crystal & system & method & remark & result \\
\hline
amorphous HfO2 with 6.7 OH per nm² & reaction O-H* + Hf(NMe2)4 → O-Hf(NMe2)3* + HNMe2 (Hf(NMe2)4 = tetrakis(dimethylamido)hafnium) at a full inhibitor layer of bis(dimethylamino)dimethylsilane (bound by SiMe2(NMe2)2 + H* → SiC4H12N* + C2H7N; 1.7 per nm²), 1.19 nm² cell, gas at 10 Pa & transition-state theory on optB88-vdW//r²SCAN+rVV10 & not checked against measurements; from a constrained structure, not a true saddle; includes a rearrangement of the surface; one patch of a glass that a learned potential made; the top may be a constrained point on the way into the layer; with estimated vibrations & common logarithm of the net per-site reaction rate in s⁻¹ at 150 °C, competition from other reactions ignored -9.9; common logarithm of the net per-site reaction rate in s⁻¹ at 250 °C, competition from other reactions ignored -9.5; common logarithm of the net per-site reaction rate in s⁻¹ at 350 °C, competition from other reactions ignored -9.2 \\
amorphous SiO$_{2}$ with 4.1 OH/nm² & reaction O-[C6H12BO2]* + MoO2Cl2 → O-MoOCl2(O[C6H12BO2])* at a full inhibitor layer of pinacolborane (bound by HBpin + H* → BC6H12O2* + H2; 2.8 per nm²), 1.45 nm² surface unit cell, gas-phase pressure of 10 Pa & transition-state theory on HSE06-D3(BJ)//r²SCAN+rVV10 & not checked against measurements; an unconfirmed saddle; one patch of a glass that a learned potential made; the product can fall back, so it assumes a further step that takes 1 s; the reference layer relaxed to a lower form; the slab has a lower form; with estimated vibrations & common logarithm of the net per-site reaction rate in s⁻¹ at 250 °C, competition from other reactions ignored -12.8; common logarithm of the net per-site reaction rate in s⁻¹ at 400 °C, competition from other reactions ignored -12.9; common logarithm of the net per-site reaction rate in s⁻¹ at 550 °C, competition from other reactions ignored -13.0 \\